Computed values

Calculations on the reaction Br* + H* → HBr(g) (recombinative desorption) at the two atoms of one dimer (Ge-Br and Ge-H) on otherwise clean Ge(001)-2×1 (2.56 nm² cell) with r2SCAN+rVV10 (remark: this method missed its lab check on barriers; no saddle was found) yield an E_a of 2.11 eV.